1. V12CrGe3 [Pmmm]: r2SCAN V 3d partial density of states at the Fermi level per eV per V atom 1.00, Cr 3d partial density of states at the Fermi level per eV per Cr atom 0.42, Ge 4s partial density of states at the Fermi level per eV per Ge atom 0.015, Ge 4p partial density of states at the Fermi level per eV per Ge atom 0.10
2. Br6 Cs4 Eu1 [R-3c]: r2SCAN+rVV10 shifted to the HSE06 gap refractive index n (λ → ∞) 1.64, electronic dielectric constant 2.68, n(589 nm) 1.66, static electronic birefringence 0.010, birefringence (λ = 589 nm) 0.012, Abbe number Vd 36
3. Cl2 H3 K5 [C2/m]: r2SCAN+rVV10 atomic volume 25.6 Å^3/atom
4. Ag3 Sn1 Sr2 [Pmc2_1]: r2SCAN absorption cross section per particle volume (C_abs/V) for a small sphere immersed in water, 400 to 700 nm 25 μm²/μm³, absorption cross section per particle volume (C_abs/V) for a small sphere immersed in water, 700 to 1350 nm 5.7 μm²/μm³
5. Y6SnP2Se3 [C2/m]: r2SCAN K0 76 GPa
6. In4As3P [Pmm2]: r2SCAN+rVV10 electron density-of-states effective mass 0.029 m_e, Nc at room temperature 1.2e+17 cm⁻³, energy separation to the next conduction band 1.37 eV, effective hole mass 0.43 m_e, valence-band density-of-states effective mass 0.89 m_e, effective valence band density of states (300 K) 2.1e+19 cm⁻³
7. Cu6 Nb1 S8 Ti1 [P-4m2]: r2SCAN interband part of Im ε(ω) at a photon energy of 3 eV 6.7, interband part of Im ε(ω) at a photon energy of 5 eV 3.5
8. Ga4 Ge2 Mg3 [P-62m]: r2SCAN hyperbolic bandwidth 0.00 eV, absorptive part ε2 of the interband dielectric function averaged from 800 to 2500 nm 35